Simulation summary

1. intermetallic AgCuAl$_2$ in No. 187: PET-OMat-S (machine-learned potential) stiffness matrix element C44 35.23 GPa, polycrystalline Poisson's ratio ν (Hill average) 0.346, aggregate compressional wave velocity V$_P$ 4.843 km/s, shear sound speed (polycrystalline) 2.349 km/s, θ$_D$ from the mean sound velocity 317.1 K
2. intermetallic LiIn in No. 221, using the LiPb cell parameters: revPBE+D3(BJ) stiffness matrix element C44 29.22 GPa, polycrystalline Poisson's ratio ν (Hill average) 0.192